[PBEsol] Si: the Si(001) surface with 1 N and 1 H added, and 3 Si removed, structure a7bda8: energy change from the start = -1.63 eV